DFT results

compound  system  theory  ²⁷Al C<sub>Q</sub> [MHz]  atomic spin population (Voronoi partitioning) [electrons]
α-Al<sub>2</sub>O<sub>3</sub>  nearest-neighbor V<sub>Al</sub>–F<sub>O</sub> pair, charge -1, spin 1/2, about C1 symmetry, nucleus: Al with 6 O at 1.85 to 1.97 Å, 4.01 Å from the atom with the most spin  PBEsol on HSE06 geometries  2.28  0.006